When orthorhombic ScZnGaGe (Pmmm) is calculated with GGA-PBEsol, the formation energy from the elements is -0.49 eV/atom.

When ScZr4Tl (Cmmm) is calculated with HSE12s, the average volume per atom is 23.4 Å³/atom.